Within HSE06+D3, CClN [Pmmn] (at 1.5 GPa) is found to have a lowest q = 0 optical phonon frequency ν_opt (minus sign if imaginary) of 74.67 cm-1.